Formula & Symmetry & System & Method & Result \\
\hline
SnCu$_3$ (0001) & P6$_3$/mmc & t$_{film}$ = 8.6 Å & SevenNet-0 (machine-learned potential) & γ$_{surf}$ 0.92 J m-2 \\
MgCd2ZnTe4 & Cm & (010) surface, 4.6 Å film & PBE0@PBE & ionisation energy 6.41 eV \\